Calculated properties

Experimentally, CdAl2Te4 (I-4) has a = 6.011, c = 12.21 Å (defect chalcopyrite (uncertain), 298 K). PBE gives defect chalcopyrite CdAl2Te4 (#82) an a-axis length of 6.288 Å and a c-axis lattice parameter of 11.95 Å.